DFT results

| Formula | Symmetry | Case | Functional | Remark | Result |
|---|---|---|---|---|---|
| wurtzite Al0.67Sc0.33N with Mg on 4.17% of the cation sites and O on 4.17% of the anion sites | - | stress-free, one quasi-random Al30Sc16Mg2N46O2 cell, single domain | r2SCAN | not checked against measurements | stiffness matrix element C11 304 GPa; stiffness matrix element C12 148 GPa; stiffness matrix element C13 131 GPa; stiffness matrix element C33 190 GPa; stiffness matrix element C44 103 GPa |
| 4H-carborundum | P6$_3$mc | complex formed by F at an interstitial site and O at an interstitial site, 4H polytype, charge 0, spin 1/2, about Cs symmetry, nucleus: Si with 1 O at 1.75 Å, 1 F at 1.80 Å and 3 C at 1.89 Å, 2.72 Å from the atom with the most spin | r²SCAN on HSE06 geometries | this charge is never the stable one; the isotropic part lacks core polarization | A$_{iso}$(²⁹Si) -42.8 MHz; A$_{dip}$(²⁹Si) (A∥ = A$_{iso}$ + 2A_dip) -4.61 MHz |
| N(CH$_3$)$_3$ adsorbed on Rh(111) with a precoverage of 11.9 AlF nm⁻² | - | 1.01 nm² cell | optB88-vdW//rev-vdW-DF2 | the same calculation in rev-vdW-DF2 missed its lab check on clean surfaces; the search may have missed a lower arrangement of the layer | adsorption energy, with more negative values meaning stronger binding -0.56 eV |
| the gas-phase dissociative electron attachment e⁻ + SnO(OH)2 → Sn(OH)2⁻ + O | - | - | ωB97M-V//ωB97X-D3(BJ) | not checked against measurements | thermochemical threshold E$_{th}$(0 K) 1.78 eV |
| underdense amorphous InGaZnO$_4$ of density 5.24 g/cm³ | - | O atom (bonded to 1 Ga and 2 Zn; 3.84 Å from the defect) at interstitial H (charge -1; as a hydroxyl; nearest metals Zn at 2.5 Å, Ga at 2.5 Å, In at 2.6 Å, In at 2.7 Å and Zn at 3.0 Å) | r2SCAN | not checked against measurements; a learned potential made the glass; metals trap two of the electrons, and in HSE06 such forms are almost never as stable as charge +1; includes a lasting rearrangement of the glass; without the cell's charged background, about 0.2 eV higher per unit of positive charge; with the core hole its sign may differ | ΔE$_B$(O 1s, initial state) with respect to the pristine-film O average -0.31 eV; O 1s BE shift (initial state only, same atom, defective minus pristine) -0.38 eV |
| Si dangling bond (backed by one Ge, one O and one Si) with B in place of the Si near the interface of HfO2/SiO2 on Si0.75Ge0.25(001) strained to Si | - | 0.6 Å into the Si0.75Ge0.25 from interface 1, the upper (001) face of Si0.75Ge0.25 against SiO2 | r2SCAN | one site in one model; shallow levels aren't counted | stable charge state q for E$_F$ anywhere in the Si$_{0.75}$Ge$_{0.25}$ band gap 0.00 e |
| beta-trisilicon tetranitride | - | N antisite on the Si site, charge +2, Cs symmetry, local vibrational mode: the 2nd highest of 4 | r2SCAN | may lie within the host's longitudinal optical band | mode kinetic energy fraction on the defect N 0.51; normalised kinetic energy distribution (KED) weight in the mode for a neighbouring N atom 1.35 Å away from the defect's N 0.08; normalised kinetic energy distribution (KED) weight in the mode for a neighbouring N atom 1.36 Å away from the defect's N 0.07; normalised kinetic energy distribution (KED) weight in the mode for a neighbouring N atom 1.37 Å away from the defect's N 0.07; inclination to the c axis of the motion of the nitrogen atom in the defect 1 deg |
| Zr atom at the Cu/Ta$_2$N coincidence interface with Cu(111) parallel to Ta-terminated trigonal Ta$_2$N(0001) | - | one solute atom per 0.72 nm², matched at 13:9 surface cells, rotated by 13.9°, Ta2N strained by -1.2% and -1.2% | PBEsol | the same calculation in r2SCAN missed its lab check; an idealized interface, with no sites tried inside the Ta2N; the conductor would break within itself first | Rice-Wang strengthening energy per solute atom (positive = strengthening, negative = embrittling), solute remaining on the Cu surface 0.03 eV |